DFT results

At the r2SCAN level, AgCu7 (C2/m) shows a Cu 3d electron count per atom (filled states) of 9.8, an occupied Cu 3d band center relative to the Fermi level of -2.90 eV, an Ag 4d electron count per atom (filled states) of 9.8 and an occupied Ag 4d band center relative to the Fermi level of -5.52 eV.
At the r²SCAN+rVV10 level, C13H10F3N3O2 (P-1) shows a N 2p electron count per atom (filled states) of 3.4, a DOS-weighted average of E − E_VBM over occupied N 2p states of -4.49 eV, a F 2p electron count per atom (filled states) of 5.2 and a DOS-weighted average of E − E_VBM over occupied F 2p states of -6.23 eV.
According to r²SCAN+rVV10, Sn4SiSe6 (Cc) has a mean Bader effective charge QB of Sn of 0.91 e, a mean Bader effective charge QB of Si of 2.21 e and a mean Bader effective charge QB of Se of -0.97 e.
At the r2SCAN level, MnGa2S4 (I-4) shows a maximum spin moment within an atomic sphere of 4.20 μB.
According to r2SCAN, K2C5O9N8 (P-1) has a nearest-neighbour O–N distance of 1.21 Å, a nearest-neighbour C–N distance of 1.31 Å, a nearest-neighbour spacing d(N–N) of 1.34 Å, a nearest-neighbour C–O distance of 1.36 Å and a nearest-neighbour K–O distance of 2.68 Å.
At the r2SCAN level, SrRuSn3 (I4mm) shows a spectral width of the hyperbolic regime of 0.00 eV and a mean imaginary dielectric constant ε₂ due to interband transitions at wavelengths of 800 to 2500 nm of 33.
At the r2SCAN level, MnFe3Si8 (P4/mmm) shows a saturation magnetic polarisation Js of 0.094 T and a P(EF) of 8 %.
At the r2SCAN level, Zr5Mn4Au (P4/mmm) (remark: metallic, and in good metals electrons carry most of the heat) shows a Pugh ratio (K/G) of 2.14, a longitudinal acoustic velocity of 4.41 km/s, a shear-wave speed cs of 2.37 km/s, an average elastic wave velocity vm of 2.65 km/s, a θ_Debye of 294 K and a minimum lattice thermal conductivity of 0.71 W/(m K).
According to r2SCAN, Ni2CoPdTe6 (R3) has an orbital-resolved DOS at EF for Ni 3d (eV⁻¹ per Ni atom) of 0.61, an orbital-resolved DOS at EF for Co 3d (eV⁻¹ per Co atom) of 0.72, an orbital-resolved DOS at EF for Pd 4d (eV⁻¹ per Pd atom) of 0.36, an orbital-resolved DOS at EF for Te 5s (eV⁻¹ per Te atom) of 0.039 and an orbital-resolved DOS at EF for Te 5p (eV⁻¹ per Te atom) of 0.46.
At the r2SCAN level, Ti6NiS2 (P-62m) shows a ratio of absorption cross-section to particle volume for a small sphere suspended in water at wavelengths of 400 to 700 nm of 14 μm²/μm³ and a ratio of absorption cross-section to particle volume for a small sphere suspended in water at wavelengths of 700 to 1350 nm of 3.8 μm²/μm³.
According to r²SCAN+rVV10, C18H16Cl4N2O2 (P-1) has a ΔHf of -0.15 eV/atom.
At the r2SCAN level, SnCuYSeS2 (Cmcm) shows a crystal density of 5.11 g/cm^3.
According to HSE06, ZnO has a computed band gap of 2.53 eV. In the lab, it shows a band gap of 3.37 eV (300 K).
According to r2SCAN, YPt2Ge (Pnma) has a ratio of absorption cross-section to particle volume for a small sphere suspended in water at wavelengths of 400 to 700 nm of 14 μm²/μm³ and a ratio of absorption cross-section to particle volume for a small sphere suspended in water at wavelengths of 700 to 1350 nm of 4.5 μm²/μm³.
According to r2SCAN, RuFeTi4 (Amm2) has a free-carrier plasma frequency of 3.10 eV, a root-mean-square Fermi velocity of 2.78 ×10⁵ m/s, a λ × ρ0 of 15.7 ×10⁻¹⁶ Ω m², a minimum plasma energy ħω_p of 2.04 eV, a maximum plasma energy ħω_p of 3.95 eV and a figure of merit ρλ along the optimal transport axis of 9.65 ×10⁻¹⁶ Ω m².
At the r2SCAN level, BaRu3Sn6 (Cmcm) shows a free-carrier plasma frequency of 2.38 eV, a root-mean-square Fermi velocity of 3.72 ×10⁵ m/s, a λ × ρ0 of 36.6 ×10⁻¹⁶ Ω m², a minimum plasma energy ħω_p of 0.75 eV, a maximum plasma energy ħω_p of 3.35 eV and a figure of merit ρλ along the optimal transport axis of 18.8 ×10⁻¹⁶ Ω m².